Simulation summary

Within r2SCAN, CaSe (R3̄m) is found to have a magnetic moment of 0.00 μB/atom.